{"compound": "tetragonal Co2AuSn", "space_group": "P4/mmm", "system": "-1% biaxial strain in the (100) plane", "method": "DFT (PBEsol)", "unit cell dimension c [angstrom]": 3.485, "theoretical density [g/cm^3]": 12.97, "nearest-neighbor distance averaged over all atoms [angstrom]": 2.635, "min. Au–1NN distance [angstrom]": 2.635, "longest Au–neighbour distance in the first coordination sphere [angstrom]": 2.822, "perpendicular strain ε_⊥ along the (100) normal [%]": 0.916}
{"compound": "Mg3BN3", "space_group": "P4/mmm", "system": "+0.5% uniaxial strain along [001]", "method": "MS1", "computed band gap [eV]": 0.67}
{"compound": "monoclinic Pb4CdS2Te3", "space_group": "Cm", "system": "at 4 GPa", "method": "r2SCAN meta-GGA", "conduction-band effective mass [mₑ]": 0.17}
{"compound": "hexagonal ErZnSn", "space_group": "P6_3/mmc", "method": "PBEsol+U", "electronic density of states near the Fermi level (within about 0.2 eV) [states/eV per atom]": 1.379, "degree of spin polarisation around E_F [%]": -67.36, "largest local spin magnetic moment μ_spin [Bohr magnetons]": 2.966}
{"compound": "tetragonal Ti3Au5", "space_group": "P4/mmm", "method": "WC", "electronic density of states near the Fermi level (within about 0.2 eV) [states/eV per atom]": 0.865, "degree of spin polarisation around E_F [%]": 12.64, "largest local spin magnetic moment μ_spin [Bohr magnetons]": 0.306}
{"compound": "Ru2Co5Ni3", "space_group": "P3m1", "method": "r2SCAN meta-GGA", "E_form [eV per atom]": 0.11}
{"compound": "orthorhombic PtFeNi4", "space_group": "Pmmm", "method": "DFT (PBEsol)", "E_form [eV per atom]": -0.07}
{"compound": "trigonal PbGeTeO6", "space_group": "P312", "method": "DFT (PBEsol)", "E_form [eV per atom]": -1.43}
{"compound": "monoclinic MgCo2AsP", "space_group": "Cm", "method": "DFT-LDA", "computed band gap [eV]": 0.00}
{"compound": "PdGaSn", "space_group": "R3m", "method": "DFT (PBEsol)", "electronic density of states near the Fermi level (within about 0.2 eV) [states/eV per atom]": 0.386, "avg. Fermi velocity v_F [10⁵ m/s]": 7.561}
{"compound": "trigonal Ru5Ni2Si2Ge2", "space_group": "P3m1", "method": "revTPSS", "remark": "doubtful: it includes the strain energy of another functional's geometry", "E_form [eV per atom]": -0.28}
{"compound": "rhombohedral zinc metatitanate", "space_group": "R32", "method": "DFT (PBEsol)", "mean atomic volume [Å³ per atom]": 10.3}
{"compound": "BaAu2", "space_group": "P6/mmm", "system": "on the lattice of BaGe2", "method": "MACE-MPA-0 (machine-learned potential)", "shear modulus (VRH average) [GPa]": 8.77, "Young's modulus (Voigt–Reuss–Hill average) [GPa]": 24.96, "elastic constant C11 [GPa]": 105.7, "elastic constant C12 [GPa]": 101.2, "elastic constant C13 [GPa]": 26.36, "elastic constant C33 [GPa]": 50.75}
{"compound": "trigonal TiW3S7Te", "space_group": "P3m1", "method": "PBEsol+SOC", "electronic density of states near the Fermi level (within about 0.4 eV) [states/eV per atom]": 0.176}
{"compound": "elpasolite Cs2NaYbF6", "method": "DFT (PBEsol)", "isotropic Poisson ratio (VRH)": 0.270, "longitudinal wave velocity of the polycrystalline aggregate [km s⁻¹]": 3.486, "aggregate shear-wave velocity V_S [km s⁻¹]": 1.956, "θ_D from elastic constants [K]": 248.3}
{"compound": "orthorhombic iridium tetrafluoride", "space_group": "Fdd2", "system": "-0.5% biaxial strain in the (100) plane", "method": "r2SCAN meta-GGA", "magnetic moment per atom [μ_B/atom]": 0.20}
{"compound": "tetragonal Fe7Al", "space_group": "I4/mmm", "system": "+3.6% biaxial strain in the (001) plane, other dimensions held", "method": "DFT-LDA", "electronic density of states near the Fermi level (within about 0.2 eV) [states/eV per atom]": 1.153, "degree of spin polarisation around E_F [%]": 15.68, "largest local spin magnetic moment μ_spin [Bohr magnetons]": 2.277, "magnetocrystalline anisotropy energy E_MCA (positive favors an easy axis) [meV per atom]": -0.019, "magnetocrystalline anisotropy constant K (K > 0 for an easy axis) [MJ/m³]": -0.264, "atomic orbital magnetic moment (most magnetic element) [Bohr magnetons]": 0.050}
{"compound": "monoclinic C3H9ClSi", "space_group": "P2_1/m", "system": "+5.4% shear strain between [001] and [010]", "method": "rVV10", "strain energy [meV per atom]": 0.270, "τ [GPa]": 0.175}
{"compound": "MgHg3Te4", "space_group": "P-43m", "method": "r2SCAN meta-GGA", "bulk modulus [GPa]": 39}
{"compound": "tetragonal ordered ZnSe0.2Te0.8", "space_group": "I-4m2", "method": "Stillinger-Weber (force field)", "shear modulus (VRH average) [GPa]": 23.71, "Young's modulus (Voigt–Reuss–Hill average) [GPa]": 62.77, "elastic constant C11 [GPa]": 93.00, "elastic constant C12 [GPa]": 39.14, "elastic constant C13 [GPa]": 46.70, "elastic constant C33 [GPa]": 83.16}
{"compound": "monoclinic TiCo2NiSi4", "space_group": "Pm", "method": "r2SCAN meta-GGA", "mean atomic volume [Å³ per atom]": 12.5}
{"compound": "hexagonal TaIr3Al2", "space_group": "P6_3/mmc", "method": "r2SCAN meta-GGA", "E_form [eV per atom]": -0.83}
{"compound": "B6As5Sb", "space_group": "Pm", "system": "-1% biaxial strain in the (100) plane", "method": "r2SCAN meta-GGA", "mean atomic volume [Å³ per atom]": 14.2}
{"compound": "monoclinic Ni3PdPt4Ga4", "space_group": "Cm", "system": "on the lattice of Ni3PdPt4Sn4", "method": "r2SCAN meta-GGA", "electronic density of states near the Fermi level (within about 0.4 eV) [states/eV per atom]": 0.694}
{"compound": "trigonal KCrTeO6", "space_group": "P312", "system": "at 5 GPa", "method": "LAK", "conduction-band effective mass [mₑ]": 3.81}
{"compound": "tetragonal Cs5AuO2S", "space_group": "P4/mmm", "method": "DFT (PBEsol)", "remark": "without LO-TO splitting", "ω_max(Γ) [1/cm]": 589}
{"compound": "tetragonal La4GeTeSe2", "space_group": "I4/mmm", "method": "HSE06 hybrid DFT", "computed band gap [eV]": 0.00}
{"compound": "rutile magnesium fluoride", "space_group": "P4_2/mnm", "system": "-3% biaxial strain in the (001) plane", "method": "r2SCAN+D3(BJ)", "computed minimum direct band gap [eV]": 8.387, "measured": "unstrained MgF2 (P42/mnm): band gap = 12.0 eV"}
{"compound": "rhombohedral CdZn5S6", "space_group": "R3", "method": "r2SCAN meta-GGA", "conduction-band effective mass [mₑ]": 0.19}
{"compound": "triclinic aluminium arsenate", "space_group": "P1", "method": "r2SCAN meta-GGA", "E_form [eV per atom]": -2.03, "measured": "AlAsO4 (P3121): formation enthalpy = -1431.1 kJ/mol (298.15 K)"}
{"compound": "Hf3SSe3Te2", "space_group": "Cm", "system": "-0.75% uniaxial strain along [010]", "method": "rev-vdW-DF2", "computed band gap [eV]": 0.00}
{"compound": "SrMgCu4Sn2", "space_group": "R-3m", "method": "r2SCAN meta-GGA", "electronic density of states near the Fermi level (within about 0.2 eV) [states/eV per atom]": 0.289}